Simulation summary

hexagonal MnB2 (manganese diboride) (P6/mmm), (11-20) in-plane biaxial strain of -1.2% by r2SCAN (remark: not the ground state; doubtful) => lowest q = 0 optical phonon frequency ν_opt (minus sign if imaginary) 322.7 cm⁻¹
monoclinic HfVO4 (Pc), (010) in-plane biaxial strain of +1.5% by PBE => total magnetic moment per atom 0.17 μB per atom
orthorhombic NiPtGeSi (Pmn2_1), in the IrPtGeSi lattice by LAK => mean density of states in a window of roughly ±0.2 eV centred on E_F 0.324 states/eV per atom
cubic InC (Fm-3m) by SevenNet-l3i5 (machine-learned potential) => K_0 125 GPa